DFT results

Y₂Co₃Al [R-3m, no. 166]
functional: vdW-DF3-opt1
N(E) within ~0.4 eV of E_F: 1.095 states/eV per atom

ZrRh2Ga [Immm]
functional: AM05
N(E) within ~0.4 eV of E_F: 0.326 states/eV per atom

Sn₃ZrS₇Te [P3m1, no. 156]
functional: BEEF-vdW
remark: doubtful: it relaxed to a cell whose proportions differ from the given one's by over 8%
N(E) within ~0.4 eV of E_F: 0.177 states/eV per atom

MnRh₂Al₃ [P4/mmm, no. 123]
functional: rMS-RPBEl
N(E) within ~0.4 eV of E_F: 0.345 states/eV per atom
degree of spin polarisation around E_F: -3.31 %
largest local magnetic moment (spin contribution): 2.471 μB

Mn3Pd2PtNi6 [C2/m]
functional: HSE
remark: doubtful: the cell isn't fully relaxed
N(E) within ~0.4 eV of E_F: 0.339 states/eV per atom
degree of spin polarisation around E_F: -32.51 %
largest local magnetic moment (spin contribution): 4.280 μB
alloy formation enthalpy from the P4/mmm parent compounds MnPtNi₂ and MnPdNi₂: 5.007 meV/atom

AlB2-type BaGa2 [P6/mmm]
functional: HSE
N(E) within ~0.4 eV of E_F: 0.445 states/eV per atom

CuAg₃In [Cm, no. 8]
functional: GGA-PBEsol
N(E) within ~0.4 eV of E_F: 0.285 states/eV per atom
maximum phonon frequency at Γ (simulation cell): 168.3 cm⁻¹
alloy formation enthalpy from the I4/m parent compounds Ag₄In and Cu₄In: 43.35 meV/atom

Eu₂NiPdZn₂Al₄ [Amm2, no. 38]
functional: WC
N(E) within ~0.4 eV of E_F: 1.644 states/eV per atom
degree of spin polarisation around E_F: 65.92 %
largest local magnetic moment (spin contribution): 6.613 μB